Ga2GeO4 in Ama2
functional: DFT-r2SCAN
c_V(298 K): 0.482 J/g·K

Cr3AgO8 in C2/m
functional: r2SCAN+U
c_V(298 K): 0.554 J/g·K

Lu2BaS4 in Pnma
functional: DFT-r2SCAN
c_V(298 K): 0.265 J/g·K

SiNF in Pmn2_1
functional: r2SCAN+rVV10
c_V(298 K): 0.737 J/g·K

half-Heusler IrTiSb
functional: DFT-r2SCAN
c_V(298 K): 0.193 J/g·K

Rb2NaCrF6 in Fm-3m
functional: r2SCAN+U
c_V(298 K): 0.605 J/g·K

InNaSi2O6 clinopyroxene
functional: DFT-r2SCAN
c_V(298 K): 0.583 J/g·K

Ta2O5 in Cmcm
functional: DFT-r2SCAN
c_V(298 K): 0.290 J/g·K

ordered MgSe0.75S0.25 in Pmn2_1
functional: r2SCAN+rVV10
c_V(298 K): 0.494 J/g·K

InNaCs2Cl6 in Fm-3m
functional: r2SCAN+rVV10
c_V(298 K): 0.388 J/g·K

Mg2SrBa3Si4O14 in Cm
functional: DFT-r2SCAN
c_V(298 K): 0.478 J/g·K

ordered MgSe0.5S0.5 in R-3m
functional: DFT-r2SCAN
c_V(298 K): 0.577 J/g·K

Na5Zr2F13 in C2/m
functional: DFT-r2SCAN
c_V(298 K): 0.789 J/g·K

PtRb2F6 in P-3m1
functional: DFT-r2SCAN
c_V(298 K): 0.402 J/g·K

AgLuSe2 in P2_12_12_1
functional: DFT-r2SCAN
c_V(298 K): 0.220 J/g·K

hexagonal YPO4 in P6222
functional: DFT-r2SCAN
c_V(298 K): 0.542 J/g·K

α-CoSO4
functional: r2SCAN+U
c_V(298 K): 0.627 J/g·K

AgCs2F4 in Cmce
functional: DFT-r2SCAN
c_V(298 K): 0.363 J/g·K

Sc3YO6 in P2_1/m
functional: DFT-r2SCAN
c_V(298 K): 0.601 J/g·K

KZn2BO3Br2 in R32
functional: DFT-r2SCAN
c_V(298 K): 0.450 J/g·K

γ-CuBr in F-43m
functional: DFT-r2SCAN
c_V(298 K): 0.338 J/g·K

Ac2CN2S2 in C2/m
functional: DFT-r2SCAN
c_V(298 K): 0.251 J/g·K

AlIn2N3 in Cmc2_1
functional: DFT-r2SCAN
c_V(298 K): 0.361 J/g·K

Th3N4 in R-3m
functional: DFT-r2SCAN
c_V(298 K): 0.195 J/g·K